formula	space group	case	method	remark	average electron effective mass [mₑ]	experimental value
LaScTa2S8	Cm	-	DFT (PBE)	doubtful	0.63	-
ordered ZnS0.5Te0.5	No. 156	biaxial ε∥ = -2.25%, (11-20) plane	PBE+D3(BJ)	doubtful: the gap is so narrow that the bands may be inverted	0.15	-
In2LuO6Sc	No. 164	-	DFT (PBE)	-	0.31	-
O9Pb3Sn2Zr	No. 99	-	DFT (PBEsol)	-	0.37	-
As3Cd2I	No. 15	-	DFT (PBEsol)	-	0.25	-
MgZnO2	P3m1	+1.6% uniaxial strain along [0001], other dimensions held	DFT (PBE)	-	0.25	-
NaSbO3 (sodium antimonate)	No. 127	-	DFT (PBEsol)	-	0.36	-
ordered Ge2.5Si0.5N4	No. 216	biaxial ε∥ = -3%, (001) plane	DFT (PBE)	-	0.38	-
ordered GaP0.5As0.5	No. 156	-	DFT-LDA	-	0.17	-
O5SnW	No. 9	at a pressure of 6 GPa	MS2	-	1.31	-
ordered In0.5Al0.5N	No. 8	under uniaxial strain of +1.2% in the [010] direction	PBE+D3	-	0.18	-
GeO6Si2	No. 5	under uniaxial strain of +1.5% in the [001] direction	r2SCAN meta-GGA	-	0.53	-
3C-silicon carbide	-	+3% axial strain along [110] at fixed cross-section	DFT (PBEsol)	-	0.30	unstrained SiC (3C, F-43m): electron mass = 0.32 m_e (conductivity)
ordered Sn0.5Si0.5O2	No. 186	-	LDA+U	-	0.53	-
Bi2Cl2OS	No. 115	-	PBE+D3(BJ)	-	0.28	-
Mg5Zn2Se7	Immm	-	r2SCAN meta-GGA	-	0.40	-